First-principles data

clean (001) surface of C54-phase TiSi$_{2}$ compared with an amorphous HfO$_{2}$ surface bearing 6.7 OH/nm², initial uptake of MoO2Cl2 after the inhibitor pyridine (100 Pa; a layer with a one-molecule gap in each cell wherever it stays), precursor at 10 Pa; transition-state theory on optB88-vdW//r2SCAN+rVV10 (no better than guessing on published processes) (remark: r2SCAN+rVV10 missed its lab check on sticking probabilities; first steps on ideal surfaces, not a film's selectivity; one patch of a glass that a learned potential made; the slab has a lower form; this approach missed its lab check on selectivity; uptake on TiSi2(001) is rough); log₁₀ of the uptake-rate ratio of TiSi$_{2}$(001) to HfO$_{2}$ at 250 °C 0.0; log₁₀ of the uptake-rate ratio of TiSi$_{2}$(001) to HfO$_{2}$ at 400 °C 0.0; log₁₀ of the uptake-rate ratio of TiSi$_{2}$(001) to HfO$_{2}$ at 550 °C 0.1